Calculated properties

At the B3LYP-D4/C-PCM level, the second intermediate in the aqueous oxidation of the Si-As bond of SiH2(OH)-AsH2 (a cluster model of arsenic-doped silicon) by H2O2 with F⁻ (3 further explicit waters, etchant at 1 mol/L, its parts already together, multistep oxidation; at this point: with the bond broken and a new group on the center) shows a Si-As distance (bond to the leaving group) of 3.683 Å, a Si-F distance (new bond) of 1.636 Å and an angle between the new bond and the bond to the leaving group of 177 degrees.